Calculated properties

the gas-phase dissociation AlH(NMe3)⁺ → Al(NMe3) + H⁺ by ωB97M-V//ωB97X-D3(BJ) (remark: not checked against measurements) → dissociation energy at 0 K 10.40 eV
dissociation of TeF2⁻ into TeF and F⁻ in the gas phase by ωB97M-V//ωB97X-D3(BJ) (remark: not checked against measurements) → dissociation energy at 0 K 2.55 eV
gas-phase fragmentation reaction [ZrCl(NH2)]⁺ → [NH2]⁺ + ZrCl by ωB97M-V//ωB97X-D3(BJ) (remark: not checked against measurements; a ground state's spin is unsure) → dissociation energy at 0 K 9.06 eV
gas-phase dissociation Nb(NtBu)F2⁺ → NbF2⁺ + NtBu by ωB97M-V//ωB97X-D3(BJ) (remark: not checked against measurements) → dissociation energy at 0 K 5.34 eV